HSEsol gives Ge1 O4 Si1 (space group Cmmm) a calculated bandgap energy of 4.62 eV.